Crystal, Symmetry, Case, Functional, Remark, Formation energy [eV]
GeSiO4, "Cmmm, orthorhombic", "neutral Vac_O (next to 2 Ge and 1 Si), 24-atom supercell, referenced to the pure elements", PBE+D3(BJ), doubtful: it includes the strain energy of another functional's geometry, 4.5